CH₃ adlayer on the Mo/N-terminated β-Mo₂N(001) surface, 1.08 nm² of surface per periodic cell by rev-vdW-DF2 → surface work function at 0.9 adsorbates/nm² 4.05 eV, adsorbate Bader charge, averaged over the adlayer, at 0.9 adsorbates/nm² -0.45 e, surface work function at 2.8 adsorbates/nm² 3.96 eV, adsorbate Bader charge, averaged over the adlayer, at 2.8 adsorbates/nm² -0.45 e, surface work function at 4.6 adsorbates/nm² 3.77 eV, adsorbate Bader charge, averaged over the adlayer, at 4.6 adsorbates/nm² -0.45 e
hydrogen-passivated silicon (110) surface, reaction GeCl2(g) + H* → GeHCl2* (insertion in a surface bond) at a surface Si atom, cell cross-section 1.25 nm² parallel to the surface by ωB97M-V//r2SCAN+rVV10 with a CCSD(T) cluster correction (remark: not checked against measurements) → activation barrier relative to the adsorbed state 1.37 eV, ETS − E(separated reactants) 0.92 eV, reverse reaction barrier 1.82 eV, overall energy barrier (largest rise from any state to a later one) 1.37 eV
germanium, interstitial germanium, at the measured lattice, charge +1, spin 1/2, about Cs symmetry, nucleus: Ge with 4 Ge at 2.43 to 2.50 Å, 3.63 Å from the atom with the most spin by DD-PBE0 on HSE06 geometries (remark: this charge is never the stable one) → site spin magnetisation (Voronoi-cell integration) 0.062 electrons
the reaction Al(CH3)3* → Al(CH3)2* + CH3* on Al/Rh-terminated RhAl(110) by rev-vdW-DF2 (remark: this method puts whole depositions too far uphill) → surface reaction energy ΔE, each adsorbate in its own cell -0.13 eV
gas-phase reaction InF → In + F by ωB97M(2)//PBE0-D3(BJ) (remark: not checked against measurements; spin-orbit coupling is treated only roughly) → DH_298 (bond dissociation enthalpy) 520.6 kJ/mol
the reaction 19/6 NiAl(s) + NiCl2(g) → 5/6 Ni5Al3(s) + 1/3 [AlCl3]2(g) by RPBE//rev-vdW-DF2 (remark: this method missed its lab check, putting depositions too far uphill) → E_elec(products) − E_elec(reactants) -2.80 eV, Gibbs free energy change at 200 °C for gaseous reactants and products each at 1 bar -2.14 eV, Gibbs free energy change at 300 °C for gaseous reactants and products each at 1 bar -2.01 eV, Gibbs free energy change at 400 °C for gaseous reactants and products each at 1 bar -1.88 eV
a-In₂O₃, O atom (bonded to 4 In; 3.29 Å from the defect) at an O vacancy holding one H (charge +1; as H on metal; the missing O was bonded to 4 In; nearest metals In at 1.8 Å, In at 2.6 Å, In at 2.6 Å, In at 3.6 Å and In at 3.6 Å) by r²SCAN (remark: not checked against measurements; a learned potential made the glass; includes a lasting rearrangement of the glass; without the cell's charged background, about 0.2 eV higher per unit of positive charge; with the core hole its sign may differ) → ΔEB(O 1s, initial state) with respect to the pristine-film O average -0.11 eV, defect-induced initial-state shift in the O 1s binding energy of the same atom -0.33 eV
bare amorphous HfO2, etch step CH2F2(g) → CH2F (on 1 Hf and 1 O) + F (on 1 Hf) (CH2F2 breaking its C-F bond), 1.19 nm² cell by transition-state theory on HSE06-D3(BJ)//r2SCAN+rVV10 (remark: not checked against measurements; one patch of a glass that a learned potential made) → log10 of the rate of passing over the activation barrier in s⁻¹ per available site, gas reactant at 1 Torr, 250 °C 1.1, log10 of the rate of passing over the activation barrier in s⁻¹ per available site, gas reactant at 1 Torr, 600 °C 1.4, lg(k/s⁻¹) at 25 °C, reactant already adsorbed -1.4, lg(k/s⁻¹) at 250 °C, reactant already adsorbed 4.5, lg(k/s⁻¹) at 600 °C, reactant already adsorbed 7.6
gas-phase dissociative electron attachment e⁻ + BMe2(O2CH) → BMe2⁻ + O2CH by r2SCAN-D4//ωB97X-D3(BJ) (remark: not checked against measurements) → Eth (thermochemical, 0 K) 5.39 eV
pristine Pt(111), reaction HfCl4 → HfCl3* + Cl* at a full inhibitor layer of acetic acid (bound by AcOH → C2H3O2* + ½ H2; 7.2 per nm²), less one molecule per cell,, 1.67 nm² surface unit cell, gas-phase pressure of 10 Pa by transition-state theory on rev-vdW-DF2//r2SCAN+rVV10 (remark: not checked against measurements; an inhibitor lifts off the surface, over an unknown barrier; includes a rearrangement of the surface; the inhibitors move aside, over an unknown barrier; with estimated vibrations) → decadic logarithm of the reverse reaction rate constant, k in s⁻¹, at 250 °C 7.5, log10 of the forward turnover frequency in s⁻¹ at 250 °C, neglecting the reverse reaction 4.1
Hf(OEt)4 adsorbed on amorphous SiO2 with 4.1 F per nm², not dissociated, surface concentration 0.69E14 cm-2 by RPBE-D3//r2SCAN+rVV10 (remark: not checked against measurements; one small patch, and a learned potential made the glass; counts from the monomer, though the vapour can be largely dimers; the surface is metastable, as it has a lower form) → binding energy to the surface (negative if bound) -0.86 eV
orthorhombic antipolar HfO₂ (space group No. 61, Pbca) containing cerium on 6.25% of its cation sites, lattice-matched to the polar phase's (111) plane under +1% biaxial strain, own minimum-energy orientation, cation disorder from a single Hf₃₀Ce₂O₆₄ SQS by r2SCAN+rVV10 (remark: not checked against measurements) → relative energy (polar Pca2_1 film = 0) -12.4 meV per formula unit
a-Al₂O₃ (7.2 OH/nm²), C atom (bonded to 3 H and S) of intact adsorbed MeSO3H, adsorption density 0.90 nm⁻² by HSE06 ΔSCF on r2SCAN+rVV10 geometries (remark: not checked against measurements; one small patch, and a learned potential made the glass; the surface is metastable, as it has a lower form; at best metastable, as a reacted form is lower) → ΔBE(C 1s) vs. C bonded to 3 H and S in CH3SO3H(g) -0.96 eV
unimolecular decomposition of SiHBr(g) to SiH(g) and Br(g) by B2GP-PLYP-D3(BJ)//ωB97X-D3(BJ) (remark: not checked against measurements) → bond cleavage energy at 0 K 3.69 eV
wurtzite GaN with Ti on 12.5% of the cation sites and compensating vacancies on 4.17% of the cation sites, stress-free, one quasi-random Ga40Ti6N48 cell, single domain by r2SCAN+rVV10 (remark: this method missed its lab check) → piezoelectric strain coefficient d33 4.1 pm/V, piezoelectric strain coefficient d31 -1.7 pm/V, piezoelectric strain coefficient d15 -3.0 pm/V, d33,f with in-plane substrate clamping, along c 3.07 pm/V
unimolecular decomposition of InOF(g) to InF(g) and O(g) by CCSD(T)//ωB97X-D3(BJ) (remark: not checked against measurements) → bond cleavage energy at 0 K 2.03 eV
gas-phase reaction GeMe3(OtBu) → GeMe3 + OtBu by ωB97M(2)//PBE0-D3(BJ) (remark: not checked against measurements) → DH_298 (bond dissociation enthalpy) 399.5 kJ/mol
the coincidence interface of Cu(111) with Al-terminated α-Al2O3(0001), matched at 13:4 surface cells, rotated by 13.9°, Al2O3 strained by -4.2% and -4.2% by r²SCAN (remark: not checked against measurements; an idealized interface; the partner is strained, as a thick film wouldn't be) → Wcl inside Cu (interfacial Cu layer stays attached) 2.87 J/m²
gas-phase reaction [Be(OEt)2]2 → 2 Be(OEt)2 by a collision-limit estimate on ωB97M(2)//PBE0-D3(BJ) (remark: not checked against measurements) → log10(k∞,max/s⁻¹) at 200 °C -5.1, log10(k∞,max/s⁻¹) at 300 °C -0.5, log10(k∞,max/s⁻¹) at 400 °C 2.6
AlN(10-10), with one F on each top Al and one H on each top N, after adsorbing 4.3 HF per nm², simulation cell with a 0.93 nm² cross-section parallel to the surface by r2SCAN+rVV10 (remark: a rebuilt layer, which a real surface needn't reach) → mean Bader charge per added hydrogen atom bonded to 1 N 0.42 e, d(H-N), mean for added H bonded to 1 N 1.022 angstrom
the gas-phase reaction AsH2(tBu) → AsH(tBu) + H by CCSD(T)//PBE0-D3(BJ) → DH_298 (bond dissociation enthalpy) 309.0 kJ/mol
aqueous conversion of [Zn(C2H2N3)(H2O)5]⁺ (octahedral, singlet, ligand bound by 1 ring N) to [Zn(C2H2N3)(H2O)4]⁺ (trigonal bipyramidal, singlet, ligand bound by 1 ring N), balanced by liquid water; ligand, in any protonation state: 1,2,3-triazole by ωB97M-V/SMD//B3LYP-D4 with no outer waters (remark: not checked against measurements) → ΔG°(25 °C) 2.5 kJ/mol
3C-SiC in F-43m, Nb on C's site, charge +3, Nb relaxed off the site, like an interstitial beside a vacancy, no free-carrier scattering, 1e20 defects/cm³ by HSE06 (partly with r2SCAN force constants) + T-matrix and Boltzmann transport (remark: the same calculation in r2SCAN missed its lab check on dopants that give free carriers; the defect's scattering is probably a little low; may not be converged in the phonon mesh) → loss of lattice thermal conductivity (LTC) at 300 K 71 %, increase in thermal resistivity at 300 K 4.5 m K/kW
normal spinel magnesium aluminium oxide, nitrogen in an interstitial position by r2SCAN with HSE06 band edges (remark: a lower state may be missing; an unsure finite-size correction; the host's gap may be too narrow) → transition level ε(3+/+) measured from the VBM 1.39 eV, transition level ε(3+/+) measured down from the CBM 5.79 eV, transition level ε(-/3-) measured from the VBM 5.92 eV, transition level ε(-/3-) measured down from the CBM 1.27 eV
non-crystalline Si₃N₄ with 4.3 surface NH₂ and 4.3 surface NH per square nanometer, tris(dimethylamino)(methyl)silane adsorbed, 1.16 nm² surface unit cell, gas-phase pressure of 10 Pa by transition-state theory on HSE06-D3(BJ)//r2SCAN+rVV10 (remark: not checked against measurements; one patch of a glass that a learned potential made; the slab has a lower form) → log10 of the fractional coverage of physisorbed or chemisorbed intact molecules in equilibrium with the gas at 250 °C, not counting reactions -6.8
the gas-phase dissociative ionization e⁻ + GeMe3Br → GeMe2Br⁺ + CH3 + 2 e⁻ by B2GP-PLYP-D3(BJ)//ωB97X-D3(BJ) (remark: not checked against measurements) → Eth (thermochemical, 0 K) 10.17 eV
reaction MoO2(acac)2(g) + 1/3 HCOOH(g) → Mo(s) + 11/3 CH3CHO(g) + 3 CO(g), acac: acetylacetonate by CCSD(T) with measured sublimation enthalpies → enthalpy of reaction at 298 K 4.03 eV
amorphous InZnO_x (In/Zn = 1/3), O atom (bonded to 1 In and 3 Zn; 3.45 Å from the defect) at an O vacancy holding one H (charge -1; as H on metal; the missing O was bonded to 1 In and 3 Zn; nearest metals Zn at 1.5 Å, Zn at 1.7 Å, Zn at 1.8 Å, Zn at 2.6 Å and Zn at 2.9 Å) by LAK on r2SCAN geometries (remark: such values missed their lab check; a learned potential made the glass; metals trap two of the electrons, and in HSE06 such forms are almost never as stable as charge +1) → ¹⁷O NMR quadrupolar coupling parameter C_Q -3.36 MHz
Re at the coincidence interface of Mo(110) with Al-terminated α-Al2O3(0001), one solute atom per 0.77 nm², matched at 11:4 surface cells, rotated by 7.1°, Al2O3 strained by 2.4% and -3.9% by RPBE (remark: not checked against measurements; an idealized interface, with no sites tried inside the Al2O3; the cell's two interfaces act on each other across the thin layer) → segregation energy at the preferred site with respect to the substitutional position in bulk Mo (negative = exothermic) -0.34 eV
β-Ga₂O₃ (C2/m) with 4.17% Si occupancy of the Ga sublattice (N_Si = 1.6×10²¹ cm⁻³), periodic neutral impurity centers of C1h symmetry, 4 O in the first coordination shell, pristine r2SCAN lattice vectors, non-SOC calculation by LAK on r2SCAN geometries (remark: not checked against measurements) → ratio of free-electron concentration to dopant concentration 1
LiYCu₂P₂ in P3̄m1, r2SCAN lattice parameters and atomic positions by LAK → resistivity–mean free path product for transport along a, constant-λ approximation 105 ×10⁻¹⁶ Ω m², resistivity–mean free path product for transport along c, constant-λ approximation 96.9 ×10⁻¹⁶ Ω m², resistivity-mean free path product ρλ in the constant-λ approximation (from the orientationally averaged conductivity) 102 ×10⁻¹⁶ Ω m²
H interstitial in amorphous Ga-Zn-O (Ga:Zn = 1:5) by HSE06 (relaxed in HSE06) (remark: a learned potential made the glass; not checked against measurements; leaves out levels buried in the valence band; some of its traps are shallow in r2SCAN, and may ionise in a larger cell) → standard deviation over sites of the filled Kohn-Sham defect level (charge -1, as a hydroxyl beside two trapped electrons) 0.39 eV